Q: What does PET-OMat-S (machine-learned potential) give for Sc2Au2Sn [P4/mbm]?
A: The volume is 20.7 Å³ per atom.